Calculations on an intact Si-O bond near the interface of nitrogen-treated SiO2 on Si(001) (0.9 Å into the amorphous SiO2 from interface 1, total charge 0, reaction: among the atoms of Si-O + HF, a step that breaks F-H and forms Si-F and O-H) with r2SCAN+rVV10 (remark: one path at one site in one model; a more direct path may be much lower; not checked against measurements) yield a relative energy of the transition state (zero: separated neutral site and HF gas molecule) of 1.21 eV.
Calculations on an intact Al-O bond near the interface of amorphous Al2O3 on single-layer WSe2 (1.8 Å into the amorphous Al2O3 from interface 1, total charge 0, reaction: among the atoms of Al-O + HF, a step that breaks Al-O and O-H and forms Al-F and O-H) with RPBE (remark: one path at one site in one model; a more direct path may be much lower; may include a change elsewhere in the stack; the top is that of the reactants' approach, before the bond breaks; not checked against measurements) yield a relative energy of the transition state (zero: separated neutral site and HF gas molecule) of 0.06 eV.
Calculations on a regular Si-O bond near the interface of HfO2 on Si(001) (0.4 Å into the Si from interface 1, the upper (001) face of Si against HfO2, total charge 0, reaction: among the atoms of Si-O + HF, a step that breaks Si-O, Hf-O, O-Hf, O-H, Hf-F, Hf-O, O-Hf, Hf-O and Hf-F and forms Si-F, O-H, O-Hf, O-Hf, Hf-O, Hf-O and O-Hf) with HSE06 (remark: one path at one site in one model; a more direct path may be much lower; may include a change elsewhere in the stack; not checked against measurements) yield a relative energy of the transition state (zero: separated neutral site and HF gas molecule) of 1.93 eV.